Computed values

[PET-OMat-S (machine-learned potential)] GeSiCSn in Pmc21, no. 26, gallium incorporated on the silicon sublattice (Ga_Si), substituted fraction x = 1/8: substitution energy E_sub = 0.6 eV
[DFT (LDA)] Cs2AuBr7 in I4/mmm, no. 139, neutral bromine vacancy (V_Br) (next to 1 Br), 30-atom cell, μi = μi(pure element) (remark: doubtful: it includes the strain energy of another functional's geometry): formation energy E_f = 2.2 eV
[DFT-PBEsol] BaPt4Si4 in I4/m, no. 87: E_f = -0.9 eV per atom
[DFT-PBEsol] LiSeAsS(010) surface in Cm, no. 8, 7.9 Å thick: E_vac − E_CBM = 4.6 eV
[DFT-r2SCAN] Ag2GeS3 in P21/c, no. 14: conduction-band effective mass = 0.21 m₀
[DFT-PBEsol] Li2RaGeSe4(100) surface in I-42m, no. 121, 3.5 Å thick: valence band maximum below the vacuum level = 5.6 eV
[DFT-PBEsol] CaZrGe2O7 in C2: highest zone-center phonon frequency of the computed cell = 885.7 cm⁻¹
[revTPSS] CrSb3SeS7 in R3m, no. 160 (remark: doubtful: it includes the strain energy of another functional's geometry): mixing energy relative to CrSb3S8 and CrSb3Se8 in the R-3m structure = -0.133 meV/atom
[DFT-HSE06] ordered GeHf0.5Ti0.5O3(11-20) surface in R3m, no. 160, 5.6 Å thick: valence band maximum below the vacuum level = 6.6 eV
[DFT-r2SCAN] Hf2Ta3Si4 in P21/c, no. 14: cell volume per atom = 16 Å³/atom
[DFT-PBEsol] Y4FeGe8 in Pmm2, neutral Ge interstitial, 26-atom cell, from the pure elements: formation energy E_f = 0.7 eV
[DFT-r2SCAN] GeSi6 in R-3m, Al substituting for Ge, 1 in 8: a-axis lattice constant = 3.871 Å, c lattice constant = 66.52 Å, mean dopant–neighbour distance over the 4 closest atoms = 2.428 Å, volume change per atom = 0.308 %
[PBEsol+DMFT] Ca4FeO5(110) surface in I4/m, no. 87, 10.4 Å thick: largest screened d-shell local moment in the paramagnetic phase = 3.858 μB, highest instantaneous on-site magnetic moment of the d electrons = 3.878 μB
[SevenNet-0 (machine-learned potential)] RhPd3As8(0001) surface in R-3, no. 148, 3.5 Å thick: surface energy = 0.6 J m⁻²
[DFT-PBEsol] TiMo7 in P2/m, no. 10, neutral molybdenum vacancy (V_Mo) (site 2 of 4), Mo-rich limit, 32-atom supercell: formation energy E_f = 3.5 eV
[GAM] Ag3GeS4(110) surface in Pmn21, no. 31, 10.2 Å thick (remark: doubtful: it includes the strain energy of another functional's geometry): surface energy = 0.2 J m⁻²